crystal, symmetry, theory, volume-normalised absorption cross-section of a small spherical particle in water over 400–700 nm [μm²/μm³], volume-normalised absorption cross-section of a small spherical particle in water over 700–1350 nm [μm²/μm³]
Sc2IrAu, P4/mmm, DFT-r2SCAN, 23, 6.4